diffusion of the pair of substitutional Cu and a vacancy on Ti sites along the Σ13 (510)[001] symmetric tilt grain boundary in rock-salt TiN by RPBE (remark: not checked against measurements) -> point-defect segregation energy from bulk TiN (negative if exothermic) -1.37 eV